crystal; space group; observed; functional; result
Li2MgSiSe4; Pmn21; -; r2SCAN+rVV10; "density 3.41 g/cm³; energy above competing phases 3 meV/atom; cohesive energy 3.71 eV/atom"
Fe3Co3Ga2; Pmmm; -; DFT (r2SCAN); "density 8.55 g/cm³; energy above competing phases 61 meV/atom; cohesive energy 4.39 eV/atom; states at Fermi level 0.36 per eV per atom"
ordered Cd0.75Zn0.25Se; P-43m; -; DFT (r2SCAN); "density 5.49 g/cm³; energy above competing phases 9 meV/atom; cohesive energy 2.63 eV/atom"
Rh18Zn11B8; P4/mbm; -; DFT (r2SCAN); "density 9.87 g/cm³; energy above competing phases 6 meV/atom; cohesive energy 4.90 eV/atom; states at Fermi level 0.26 per eV per atom"
Ta5B6; Cmmm; -; DFT (r2SCAN); "density 13.77 g/cm³; energy above competing phases -1 meV/atom; cohesive energy 7.80 eV/atom; states at Fermi level 0.23 per eV per atom"
1T-NbS2; -; NbS2 (phase not stated): density = 4.4 g/cm³, cohesive energy = 5.68 eV per atom; DFT (r2SCAN); "density 4.27 g/cm³; energy above competing phases 44 meV/atom; cohesive energy 5.28 eV/atom; states at Fermi level 0.67 per eV per atom"
Pt3Ga; P4/mbm; -; DFT (r2SCAN); "density 18.17 g/cm³; energy above competing phases -39 meV/atom; cohesive energy 5.45 eV/atom; states at Fermi level 0.54 per eV per atom"
Nb11Al4; P2/m; -; DFT (r2SCAN); "density 7.19 g/cm³; energy above competing phases 30 meV/atom; cohesive energy 5.92 eV/atom; states at Fermi level 0.78 per eV per atom"
Ni7PtSi8; P-1; -; revTPSS; "density 7.11 g/cm³; states at Fermi level 0.27 per eV per atom"
1T-TiS2; -; density = 3.28 g/cm³, cohesive energy = 4.94 eV per atom (heats of formation); r2SCAN+rVV10; "density 3.21 g/cm³; cohesive energy 5.20 eV/atom"
Cu2CdGeTe4; I-42m; density = 6.05 g/cm³ (tetragonal); r2SCAN+rVV10; "density 6.05 g/cm³; energy above competing phases 13 meV/atom; cohesive energy 3.14 eV/atom"
D03 TaW3; -; -; DFT (r2SCAN); "density 18.65 g/cm³; energy above competing phases 6 meV/atom; cohesive energy 8.06 eV/atom; states at Fermi level 0.40 per eV per atom"